DFT results

## Cs4Li3Fe2Cr3O16 (P3, no. 143), element: Fe
PBEsol+U+V results
average U value from linear response theory: 7.00 eV
mean extended Hubbard parameter V for metal–ligand pairs (linear response): 1.76 eV
d character of the VBM (PBEsol+U+V): 14 %